DFT results

Within r2SCAN+rVV10, a full inhibitor layer of bis(dimethylamino)dimethylsilane (bound by SiMe2(NMe2)2 + H* → SiC4H12N* + C2H7N) on O-covered TiN(111) (1 ML O in the sites the next N layer would occupy), 1/3 of the O carrying H (A = 1.62 nm², θ = 1.8 molecules nm⁻²) (remark: sensitive to the site; some protons have moved; this layer may not form) is found to have a work function (WF) of 2.38 eV.